PtAl$_{8}$ in I4/mmm, #139 | DFT (r2SCAN) | ρ × λ (worst axis) 9.60 ×10⁻¹⁶ Ω m²
Na$_{2}$Sr$_{2}$Tl in I4/mmm, #139 | DFT (r2SCAN) | ρ × λ (worst axis) 21.4 ×10⁻¹⁶ Ω m²